DD-PBE0 on HSE06 geometries predicts that F on O's site next to a vacancy of Ga in β-Ga2O3 [C2/m] (charge -1, spin 1/2, on the Ga site with 4 O at a mean 1.84 Å and the O site with 3 Ga at a mean 1.91 Å, about Cs symmetry, nucleus: Ga with 4 O at 1.82 to 1.86 Å, 4.28 Å from the atom with the most spin) (remark: the isotropic part lacks core polarization) has a ⁶⁹Ga isotropic hyperfine coupling of -3.80 MHz and an axial hyperfine coupling constant b of ⁶⁹Ga (with A∥ = a + 2b) of 0.40 MHz.

PBEsol on HSE06 geometries predicts that As incorporated on the N sublattice adjacent to a Ga vacancy defect in wurtzite gallium(III) nitride (charge -2, spin 1/2, about Cs symmetry, nucleus: Ga with 3 N at 1.95 to 1.97 Å and 1 As at 2.36 Å, 2.36 Å from the atom with the most spin, mean of 2 alike) (remark: the isotropic part lacks core polarization) has a ⁶⁹Ga isotropic hyperfine coupling of 101 MHz and an axial hyperfine coupling constant b of ⁶⁹Ga (with A∥ = a + 2b) of 11.0 MHz.

hybrid DFT (HSE06) predicts that Zn on Ga's site in InGaZnO4 [P2/m] (Ga and Zn ordered in rows, charge 0, spin 1/2, about Cs symmetry, nucleus: Ga with 5 O at 1.88 to 2.00 Å, 1.94 Å from the atom with the most spin) (remark: the isotropic part lacks core polarization) has a ⁶⁹Ga isotropic hyperfine coupling of -68.7 MHz and an axial hyperfine coupling constant b of ⁶⁹Ga (with A∥ = a + 2b) of 1.13 MHz.

DD-PBE0 on HSE06 geometries gives a Ga vacancy defect in cubic gallium(III) phosphide (charge -2, spin 1/2, about C3v symmetry, nucleus: Ga with 4 P at 2.36 to 2.37 Å, 5.93 Å from the atom with the most spin, mean of 3 alike) (remark: the isotropic part lacks core polarization) a ⁶⁹Ga isotropic hyperfine coupling of 7.18 MHz and an axial hyperfine coupling constant b of ⁶⁹Ga (with A∥ = a + 2b) of 2.34 MHz.

DD-PBE0 on HSE06 geometries gives O incorporated on the As sublattice adjacent to a Ga vacancy defect in cubic gallium(III) arsenide (charge -1, spin 1/2, about Cs symmetry, nucleus: Ga with 4 As at 2.46 to 2.50 Å, 2.47 Å from the atom with the most spin, mean of 2 alike) (remark: the isotropic part lacks core polarization) a ⁶⁹Ga isotropic hyperfine coupling of 36.6 MHz and an axial hyperfine coupling constant b of ⁶⁹Ga (with A∥ = a + 2b) of 10.2 MHz.

DD-PBE0 on HSE06 geometries predicts that Ga incorporated on the In sublattice in cubic indium sesquioxide (charge +1, spin 1/2, on the In site with 6 O at a mean 2.18 Å, about C1 symmetry, nucleus: Ga with 6 O at 1.97 to 2.13 Å, part of the defect, 2.13 Å from the atom with the most spin) (remark: the isotropic part lacks core polarization) has a ⁶⁹Ga isotropic hyperfine coupling of -45.2 MHz and an axial hyperfine coupling constant b of ⁶⁹Ga (with A∥ = a + 2b) of -0.67 MHz.